First-principles data

## bimolecular gas-phase abstraction step SiH₃ + IrF₆ → SiH₃F + IrF₅
r2SCAN-D4//ωB97X-D3(BJ) results
remark: the same calculation in ωB97M-V missed its lab check on transition metals' reaction enthalpies; a ground state's spin is unsure; strong spin-orbit coupling is left out
reaction enthalpy at 298 K: -222.4 kJ/mol

## gas-phase reaction Ir(CH₂CHCH₂)(CO)₃ + HCOOH → Ir(HCOO)(CO)₃ + CH₃CHCH₂
PW6B95-D3(BJ)//ωB97X-D3(BJ) results
remark: the same calculation in ωB97M-V missed its lab check on transition metals' reaction enthalpies
reaction enthalpy at 298 K: -22.2 kJ/mol